First-principles data

When a (100)-oriented KLiS2Zn surface [I-4m2, no. 119] (film thickness 3.9 Å) is calculated with DFT-PBEsol, the electron affinity (EA) is 2.15 eV. We ran DFT (LDA) on AlIn2P2Sb [Imm2, no. 44] (remark: doubtful: the gap is so narrow that the bands may be crossed or inverted) and found that its theoretical band-gap energy is 0.14 eV. We ran PET-OMAD-S (machine-learned potential) on CdZn3Te4 [Pm] and found that its atomic volume is 29.5 Å³ per atom. We ran WC on a (100)-oriented tetragonal lanthanum oxychloride surface [P4/nmm, no. 129] (film thickness 6.2 Å) (remark: doubtful: it includes the strain energy of another functional's geometry) and found that its surface energy is 0.88 J/m². When a substitutional tantalum impurity at the molybdenum site (next to 6 Mo and 2 W) in ordered W0.25Mo0.75 [Immm, no. 71] (x_Ta = 16.7%) is calculated with rSCAN, the DOS within ~0.4 eV of EF is 0.482 states/eV per atom. When O4RuW [Cmmm, no. 65] is calculated with DFT (LDA), the DOS within ~0.4 eV of EF is 0.496 states/eV per atom. When a neutral zinc monovacancy (site 4 of 5) in ordered Mg0.375Zn0.625S0.5Se0.5 [Pm, no. 6] (32 atoms/cell) is calculated with DFT-PBEsol, the mean outward displacement of first-shell atoms from the defect site is -0.008 Å and the maximum displacement of a host atom from its unrelaxed position is 0.106 Å. We ran PBE0@PBE on the (010) surface of GeSi2N4 [P21/m] (4.4 Å film) and found that its electron affinity (EA) is 4.56 eV.